Calculated properties

activated complex through which Pt(CH2CHCH2)2 and Ga(CH3)3 exchange ligands in the gas phase to form Pt(CH2CHCH2)(CH3) and Ga(CH2CHCH2)(CH3)2, singlet PES / ωB97X-D3(BJ) / distance between the Ga and C atoms of the bond being made: 2.33 angstrom / forming-bond Ga-C Mayer BO: 0.48